Computed values

## Nb1 S5 Ta1 (space group Amm2), external pressure of 3 GPa
PBE results
DOS within ~0.2 eV of EF: 0.563 states/eV per atom